When Cr on Ti's site in anatase TiO2 [I41/amd] (net spin 2 μB at charge +2 and 1 μB at charge +1) is calculated with r²SCAN (remark: the same atoms are lower as another defect; the spin is unsure), the mass-weighted atomic displacement between the relaxed +2 and +1 charge states is 1.94 amu^½ Å and the peak atomic displacement for the +2/+1 charge-state pair is 0.16 Å.
We ran r²SCAN on a Zn atom (bonded to 3 O; to 4 O without the defect; 2.57 Å from the defect) at an O vacancy holding one H (charge +1; as H on metal; the missing O was bonded to 3 In and 1 Zn; nearest metals In at 2.1 Å, In at 2.2 Å, Zn at 2.6 Å, In at 2.7 Å and Zn at 2.9 Å) in a-In–Ga–Zn–O with cation ratio In:Ga:Zn = 3:1:1 (remark: such values missed their lab check; a learned potential made the glass) and found that its ⁶⁷Zn quadrupole coupling C_Q (eQV_zz/h) is 46.8 MHz and its η (EFG) is 0.17.
When the product complex of the gas-phase protolysis NbCp(CO)4 + HCl → NbCl(CO)4 + CpH (singlet state) is calculated with ωB97X-D3(BJ), the d(Nb–C) for the bond broken by the reaction is 2.30 Å, the niobium-carbon bond order from Mayer analysis for the bond that the reaction breaks is 2.50, the d(H–Cl) for the bond broken by the reaction is 2.73 Å, the hydrogen-chlorine bond order from Mayer analysis for the bond that the reaction breaks is 0.00, the Nb-Cl internuclear distance for the bond formed in going from reactants to products is 2.55 Å and the niobium-chlorine bond order from Mayer analysis for the bond that the reaction forms is 0.95.
When Br diffusing interstitially in boron nitride [F-43m, no. 216] (path: the lowest for long-range travel, charge +1) is calculated with r²SCAN (remark: a rival form or path lies close; not checked against measurements), the E_m(ΔV/V_0 = -1.5%, hydrostatic strain) is 5.800 eV, the E_m(ΔV/V_0 = +1.5%, hydrostatic strain) is 5.733 eV, the diffusion barrier with -2% equibiaxial strain applied in the (001) plane (most favourable orientation) is 6.272 eV, the diffusion barrier with +2% equibiaxial strain applied in the (001) plane (most favourable orientation) is 5.590 eV, the migration energy at -1% strain under uniaxial stress along [110], most favorable orientation is 5.753 eV and the migration energy at +1% strain under uniaxial stress along [110], most favorable orientation is 5.735 eV.
When Ga on Hf's site next to W on Hf's site in HfZrO4 [Pc] (polar orthorhombic phase, Hf and Zr in alternate (001) planes, charge -2, spin 3/2, about C1 symmetry, nucleus: Zr with 7 O at 2.04 to 2.25 Å, 3.43 Å from the atom with the most spin) is calculated with r2SCAN on HSE06 geometries, the Voronoi atomic spin population ρ is 0.011 electrons.
When an O atom (bonded to 2 Ga and 1 Zn; 3.25 Å from the defect) at an O vacancy holding one H (charge -1; as H on metal; the missing O was bonded to 1 In, 2 Ga and 1 Zn; nearest metals Ga at 1.7 Å, Zn at 2.1 Å, In at 2.3 Å, Ga at 2.6 Å and Ga at 3.4 Å) in a-In–Ga–Zn–O with cation ratio In:Ga:Zn = 1:4:1 is calculated with r²SCAN (remark: not checked against measurements; a learned potential made the glass; metals trap two of the electrons, and in HSE06 such forms are almost never as stable as charge +1; includes a lasting rearrangement of the glass; without the cell's charged background, about 0.2 eV higher per unit of positive charge; with the core hole its sign may differ), the O 1s XPS binding energy shift (initial-state approximation) referenced to the mean of all O sites in the defect-free film is -0.48 eV and the initial-state ΔBE(O 1s) vs. the same atom without the defect is 0.04 eV.
When interstitial Cu at the In core of the Lomer edge dislocation in InP [F-43m] (Burgers vector 1/2⟨110⟩, line along ⟨110⟩, glide plane (001), core structure: 5/7 ring, one defect per 16.7 Å of line) is calculated with HSE06 on r2SCAN geometries (remark: not checked against measurements; the crystal between the cell's cores is strongly sheared), the stable q (core site, E_F − E_V = E_g/2) is 1 e and the most stable charge state in the bulk with the Fermi level at mid-gap is 1 e.
We ran GGA-PBEsol on a lone Bi ad-atom directly on GaAs(110), with no layer in between (remark: the same calculation in r2SCAN+rVV10 missed its lab check on barriers) and found that its lowest hopping diffusion barrier is 0.289 eV and its E_d (hopping, second easiest direction) is 1.134 eV.
We ran HSE on an In-vacancy complex in diamond-cubic germanium (at the measured lattice, charge 0, spin 1/2, about C2h symmetry, nucleus: Ge with 4 Ge at 2.44 to 2.45 Å, 4.13 Å from the atom with the most spin, mean of 4 alike) (remark: probably depends on the cell's size; sensitive to the k-mesh; the isotropic part lacks core polarization) and found that its isotropic ⁷³Ge hyperfine constant is -8.73 MHz and its anisotropic ⁷³Ge hyperfine coupling constant b (A∥ = a + 2b) is -1.08 MHz.
We ran r²SCAN on an O atom (bonded to 1 Ga and 3 Zn; 3.22 Å from the defect) at an O vacancy with one H 2.1 Å away (charge +1; as H on metal; the missing O was bonded to 3 Ga; the metals nearest to the vacant site are Ga at 1.9 Å, Ga at 2.2 Å, Ga at 2.4 Å, Zn at 2.6 Å and Zn at 2.7 Å) in Ga-Zn-O in the amorphous phase (Ga:Zn at. ratio 1:2) (remark: not checked against measurements; a learned potential made the glass; without the cell's charged background, about 0.2 eV higher per unit of positive charge; with the core hole its sign may differ) and found that its O 1s XPS binding energy shift (initial-state approximation) referenced to the mean of all O sites in the defect-free film is 0.25 eV and its initial-state ΔBE(O 1s) vs. the same atom without the defect is 0.16 eV.
We ran r2SCAN+rVV10 on the reaction Si-H + H2S → Si-SH + H2 of one molecule with one Si-H bond in hydrogenated amorphous silicon (a-Si:H) containing 10% hydrogen (H₁₂Si₁₀₈ supercell) (at one 1.5 Å bond picked as typical, with the attacked Si bonded to 1 H and 3 Si, and the leaving H to 1 Si, at the transition state) (remark: a learned potential made the glass) and found that its partial charge of the attacked silicon from Bader analysis is 0.32 e, its q_Bader(leaving H) is -0.29 e, its q_Bader(S of the molecule) is -0.46 e and its net atomic charge of the transferred H from Bader analysis is 0.12 e.
When a B interstitial in α-quartz silicon(IV) oxide (μ_tot(q = 0) = 1 μB, μ_tot(q = -1) = 0 μB, q = 0 in a metastable atomic configuration) is calculated with HISS (remark: one charge is never the lowest (negative U); such values missed their lab check), the E_rel (q = 0, from the q = -1 geometry) is 1.61 eV and the E_rel (q = -1, from the q = 0 geometry) is 2.18 eV.